DFT results

formula & space group & method & result \\
\hline
C₁₄H₁₆MnN₂O₆ & P2₁/c & r2SCAN+rVV10 & calculated least direct gap 1.65 eV \\
C₈H₈Br₂O₆ & P2₁/c & HSE06 & calculated least direct gap 3.65 eV; calculated band gap with spin-orbit coupling 3.64 eV \\
K₂Cd(CO₃)₂ & R-3m & HSE06 & calculated least direct gap 4.60 eV; calculated band gap with spin-orbit coupling 4.60 eV \\
CH2ClHgN5 & P21/c & HSE06 & calculated least direct gap 4.02 eV; calculated band gap with spin-orbit coupling 3.97 eV; calculated least direct gap with spin-orbit coupling 4.02 eV \\